| compound | system | theory | shortest distance from the molecule's O to the surface's W [Å] | shortest distance from the molecule's C to the surface's W [Å] | height of the precursor's Ru above the undisturbed layer's top heavy atom [Å] | net Bader charge of the adsorbed molecule [e] |
|---|---|---|---|---|---|---|
| clean (110) facet of W | tricarbonyl(trimethylenemethane)ruthenium adsorbed on a full inhibitor layer of (dimethylamino)trimethylsilane (bound by SiMe3(NMe2) → SiC5H14N* + ½ H2; 2.0 per nm²), less one molecule per cell,, 1.48 nm² cell | r2SCAN+rVV10 | 2.07 | 2.08 | -2.6 | -2.72 |